DFT results

crystal	symmetry	functional	result
Pu3URb3S8	R-3m, rhombohedral	r2SCAN+rVV10	mean Bader charge (Rb) 0.81 e; mean Bader charge (U) 2.11 e; mean Bader charge (Pu) 1.83 e; mean Bader charge (S) -1.25 e
Bi2Ag3GeTe6	C2/m, monoclinic	r2SCAN+rVV10	quadrupole coupling size (Ge) 3.72 MHz; highest NQR line (Ge) 0.620 MHz
GaScTe3	Pnma, orthorhombic	r2SCAN+rVV10	mean electron effective mass 0.67 electron masses
C2H6NiO6	P21/c, monoclinic	r2SCAN+U+rVV10	electron density of states mass 19 m_e; effective density of conduction states at 300 K 2.1e+21 per cm³; distance to the next conduction band of its spin 0.00 eV; hole mass 30 m_e; hole density of states mass 14 m_e; effective density of valence states at 300 K 1.3e+21 per cm³
Al2GaBiS6	C2/c, monoclinic	r2SCAN + spin-orbit coupling	valence spin splitting 0.00 meV; valence spin splitting coefficient α 0.00 eV Å; conduction spin splitting 0.00 meV; conduction spin splitting coefficient α 0.00 eV Å
GaGe3Cl7	C2/m, monoclinic	r2SCAN+rVV10	energy above hull 217 meV/atom; cohesive energy 3.02 eV/atom; density 3.39 g/cm³
ZnCu3Nb2	P63/mmc, hexagonal	r2SCAN	net magnetic moment 0.38 μB per atom
Pd2NiBa8	C2/m, monoclinic	r2SCAN+rVV10	states at the Fermi level 0.64 per eV per atom
Eu2CrH6	Fm-3m	r2SCAN	nearest neighbours (Cr–H) 1.73 Å; nearest neighbours (Eu–H) 2.62 Å
Cr3YO9	P1, triclinic	r2SCAN+U	nearest neighbours (Cr–O) 1.56 Å; nearest neighbours (Y–O) 2.21 Å
Zn2AgBa2	Amm2, orthorhombic	r2SCAN	states at the Fermi level 0.61 per eV per atom
InAg4Y5	P4/mmm, tetragonal	r2SCAN	states at the Fermi level 0.67 per eV per atom